Simulation summary

transition-state theory on optB88-vdW//r²SCAN+rVV10 (no better than guessing on published processes) run on clean (110) surface of molybdenum in comparison with amorphous TiO2 bearing 4.1 OH per square nanometer, initial uptake of MoO2Cl2 after the inhibitor 3-hexyne (100 Pa; a full layer wherever it stays), precursor partial pressure 10 Pa (remark: r2SCAN+rVV10 missed its lab check on sticking probabilities; first steps on ideal surfaces, not a film's selectivity; one patch of a glass that a learned potential made; this approach missed its lab check on selectivity; uptake on Mo(110) is rough; uptake on TiO2 is rough) finished: log10(R_Mo(110)/R_TiO2) for uptake at 250 °C = -5.3, log10(R_Mo(110)/R_TiO2) for uptake at 400 °C = -5.1, log10(R_Mo(110)/R_TiO2) for uptake at 550 °C = -4.9